Simulation summary

We ran DFT-HSE06 on ordered CrBr₀.₅Cl₁.₅ [No. 6] and found that its calculated bandgap is 3.15 eV.
When CsS₂ [No. 122] is calculated with r2SCAN+rVV10, the average QTAIM charge of Cs is 0.82 e and the average QTAIM charge of S is -0.41 e.
We ran DFT-r2SCAN on Sr2LaAl2O7 [I4/mmm] and found that its spectral extent of optical hyperbolicity is 0.00 eV and its average interband contribution to Im(ε) in the 800–2500 nm range is 3.8.
We ran DFT-r2SCAN on ordered LaSn₂.₅Ge₀.₅ [No. 107] and found that its n(Sn 5p) per atom summed over filled states is 2.4, its Sn 5p-band center vs. EF (occupied states) is -2.83 eV, its n(Ge 4s) per atom summed over filled states is 1.6, its Ge 4s-band center vs. EF (occupied states) is -8.08 eV, its n(Ge 4p) per atom summed over filled states is 2.5 and its Ge 4p-band center vs. EF (occupied states) is -2.66 eV.
We ran DFT-HSE06 on ordered Ba₀.₅Sr₀.₅Y₂CuO₅ [No. 26] and found that its calculated bandgap is 3.82 eV.
We ran r2SCAN+rVV10 on Cs₂MnSiSe₄ [No. 70] and found that its atomic volume is 33.4 A^3/atom.
When K2HgPu3O12 [P-1] is calculated with r2SCAN+U, the net magnetization is 0.11 μ_B/atom.
When BaCu₂(PO₄)₂ [No. 2] is calculated with DFT-r2SCAN, the calculated derivative of the smallest direct gap with respect to ln V is -0.13 eV, the relative change in magnetic moment per unit volumetric strain, (dM/M)/(dV/V) is -0.17 and the hydrostatic bulk modulus is 55.8 GPa.
We ran DFT-r2SCAN on NaZn(BH4)3 [P21/c] and found that its calculated minimum direct band gap is 6.47 eV.
When Cs₃Hg₂CdCl₉ [No. 164] is calculated with r2SCAN+rVV10, the formation energy is -1.62 eV atom⁻¹.
We ran DFT-r2SCAN on NbPd₁₂Al₃ [No. 123] and found that its unscreened plasma frequency is 3.24 eV, its √⟨v_F²⟩ is 3.52 ×10⁵ m/s, its ρ0 × λ is 19.1 ×10⁻¹⁶ Ω m², its minimum unscreened plasma frequency is 2.30 eV, its largest principal plasma frequency is 3.62 eV and its ρλ product along the best axis is 16.4 ×10⁻¹⁶ Ω m².
We ran DFT-r2SCAN on SrCu₂In₅ [No. 71] and found that its compression modulus is 58 GPa.